Computed values

Compound & Case & Functional & Remark & Result \\
\hline
thermal ALD of Mo on Mo(111) from Mo(CO)6, then O3 & doses: 10 Pa for 2 s then 100 Pa for 10 s, with 5 s purges & a mean-field microkinetic model on rev-vdW-DF2 (worse than guessing on published processes) & this model missed its lab check; the model has no sink for the precursor's carbon, so any that stays limits growth; saturation is unsure, as dense layers rebuild the surface; by-products leave only because the model's crowding weakens their binding; self-limited growth, with solid MoO2 favoured & net Mo gain per ALD cycle at a substrate temperature of 100 °C 3.2 atoms/nm² \\
thermal (non-plasma) ALD of MoSi$_2$ on the Mo/Si-terminated tetragonal MoSi$_2$(110) surface, Mo(C$_6$H$_6$)$_2$ first, then SiHCl$_3$, then H$_2$ & doses: 10 Pa for 2 s then 100 Pa for 10 s then 100 Pa for 10 s, with 5 s purges & a mean-field microkinetic model on r2SCAN+rVV10//rev-vdW-DF2 (worse than guessing on published processes) & this model missed its lab check; the model has no sink for the precursor's carbon, so any that stays limits growth; some by-products' volatility is assumed; no growth of MoSi2; that may be false, as this functional puts deposition too far uphill; the lack of growth may be false, as a ligand can't leave in the model & net Mo gain per ALD cycle at a substrate temperature of 100 °C 0.00 atoms/nm²; net Si gain per ALD cycle at a substrate temperature of 100 °C 0.00 atoms/nm² \\
thermal ALD of Mo2N on Mo/N-terminated β-Mo2N(001) from MoH2Cp2, then NH3, then H2 & doses: 10 Pa for 2 s then 100 Pa for 10 s then 100 Pa for 10 s, with 5 s purges & a mean-field microkinetic model on rev-vdW-DF2 (worse than guessing on published processes) & this model missed its lab check; the model lacks some of a nitride's states, so a lack of growth may be false; the precursor already loosens a ligand as it lands; the model has no sink for the precursor's carbon, so any that stays limits growth; saturation is unsure, as dense layers rebuild the surface; no growth of Mo2N, with solid C favoured; that may be false, as this functional puts deposition too far uphill & net Mo gain per ALD cycle at a substrate temperature of 100 °C 0.00 atoms/nm²; net N gain per ALD cycle at a substrate temperature of 100 °C 0.00 atoms/nm²; net Mo gain per ALD cycle at a substrate temperature of 200 °C 0.072 atoms/nm²; net N gain per ALD cycle at a substrate temperature of 200 °C 0.072 atoms/nm²; net Mo gain per ALD cycle at a substrate temperature of 300 °C 0.059 atoms/nm²; net N gain per ALD cycle at a substrate temperature of 300 °C 0.059 atoms/nm² \\